DFT results

Task: estimate the HSE06 hybrid DFT result for BaAs2O6 (C2/c).
Answer: calculated Eg 5.00 eV

Q: What does Boltzmann equation in r2SCAN+rVV10 give for Y4AuTe3 (R-3m) (temperature: 300) (remark: without scattering by electrons; metallic, and in good metals electrons carry most of the heat; the lattice part leaves out scattering by electrons, so may be too high)?
A: The mean phonon thermal conductivity κph at 300 K calculated using r2SCAN with van der Waals corrections is 4.3 W/m-K, the smallest principal value of the lattice thermal conductivity tensor at 300 K from the Boltzmann transport equation with r²SCAN is 4.15 W/m-K and the max/min LTC anisotropy at 300 K (DFT-r2SCAN + BTE) is 1.14.

Q: What does r2SCAN+D4 give for ZnAl2GeN4 (Pmn2_1)?
A: The V/N is 10.8 Å3/atom.

Q: What does r2SCANh give for SrBe3O4 (P-62c)?
A: The ε∞ is 2.90, the lowest optical phonon frequency at Γ is 99 cm^-1 and the highest Γ-point phonon frequency including LO–TO splitting is 1122 cm^-1.

Task: estimate the r2SCAN, with independent particles result for MnCo3Si4 (R3).
Answer: thin-film extinction coefficient (k) at λ = 248 nm 1.97 and film n at 248 nm 3.19

Task: estimate the HSE06 hybrid DFT result for LaHo3S6 (P2_1/m) (remark: 4f levels left out).
Answer: calculated Eg 1.82 eV

Q: What does HSE06, on the structure from r2SCAN, of the electrons alone, at long wavelengths give for CaAuO2 (C2/m)?
A: The birefringence Δn calculated with HSE06 is 0.575 and the HSE06 refractive index is 2.438.

Q: What does r2SCAN meta-GGA give for the (124) surface of ScAl3N4 (Amm2)?
A: The surface energy σ is 1.90 J/m^2.